Calculated properties

an O vacancy with one H inside, in amorphous InGaO (cation ratio In:Ga = 1:1) (averaged over sites) was studied in HISS + transition-state theory with r²SCAN prefactors (remark: a learned potential made the glass; not checked against measurements; in r2SCAN it would probably ionise first at some sites; leaves out hops that are too fast for the theory, which lowers the mean), where its log10 of the jump rate in Hz at 400 °C, lowest-barrier H hop between metal neighbours, charge state +1 equals 0.4.